1. IrO2 (P42/mnm), Zn migration by the vacancy mechanism, on Ir's site, paired with a vacancy of Ir: DFT-r2SCAN (remark: a structure wasn't relaxed in its final electronic state) Bader charge of Zn (at the transition state) 1.44 e, magnetic moment of Zn (at the transition state) 0.01 μB, relaxation volume (at the transition state) -0.2 Å³, shortest Zn-O distance (at the transition state) 1.92 Å
2. zinc-blende ZnS, pair made of H at an interstitial site and Cl on the S site (H_i–Cl_S), charge 0, atom: Zn with 1 H at 1.70 Å, 3 S at 2.33 to 2.48 Å and 1 Cl at 2.79 Å, 1.7 Å from the defect: DFT-r2SCAN Bader charge of Zn (ground state) 0.95 e, change in the Bader charge of Zn (from the perfect crystal) 0.01 e